formula  symmetry  case  theory  remark  result
ordered Si₀.₅Ge₀.₅  P3m1  B_Si center (site 4 of 6), 1 in 18  PBEsol  -  unit-cell edge length a 3.876 angstrom; cell length c 19.28 angstrom; ⟨d⟩ from the doped site to its 4 NNs 2.110 angstrom; ΔV/V (per-atom volumes) -2.418 %
SnGe₂SSe₂  P3m1  -  PET-OMAD-S (machine-learned potential)  -  shear modulus (VRH average) 25.44 GPa; E_Hill 64.44 GPa; C11 94.72 GPa; C12 26.69 GPa; C13 35.00 GPa; C33 48.81 GPa
In2SeS  P21/m  -  PET-MAD-S 1.6+D3(BJ) (machine-learned potential)  -  ΔHf -0.69 eV atom⁻¹
GaBAs₂  P4̄m2  -  PBE  -  unit-cell edge length a 3.696 angstrom; cell length c 5.446 angstrom
WPt  P4/mmm  -  PBE  -  unit-cell edge length a 2.739 angstrom; cell length c 4.149 angstrom; volumetric mass density 20.22 g/cm³; average distance from each atom to its closest neighbor 2.739 angstrom; shortest interatomic distance 2.739 angstrom
CoIrSi4  P4/mmm  (101) surface, 6.4 Å film  PBE  -  mean density of states in a window of roughly ±0.2 eV centred on EF 0.487 states/eV per atom
TiSSe  P6₃mc  -  r²SCAN+rVV10  doubtful: it includes the strain energy of another functional's geometry  ΔHf -1.44 eV atom⁻¹
TiN  -  (112̄0) slab, about 7 Å thick, with Cr for the outermost Ti  PBE  -  mean density of states in a window of roughly ±0.2 eV centred on EF 0.374 states/eV per atom; spin polarisation near the Fermi level 29.52 %; maximum spin magnetic moment on a single atom 1.407 Bohr magnetons